Calculated properties

compound, space group, theory, electronic dielectric constant, refractive index, birefringence Δn, reflectance R (hν < Eg), electronic polarizability αe [Å³ per formula unit]
Ag2S2Sr, I41/amd, hybrid DFT (HSE06), 5.38, 2.32, 0.015, 0.158, 16.9